Simulation summary

At the r²SCAN level, the (11-20) surface of Zr3Ni2CuSn3 (P3m1) (no spin) shows a surface energy of 1.8 J/m2.
According to r2SCAN+rVV10, the (010) face of orthorhombic ordered Mg0.5Hg0.125Cd0.25Zn0.125Sb2 (I222, orthorhombic) (remark: may be polar) has a surface energy of 0.6 J/m2.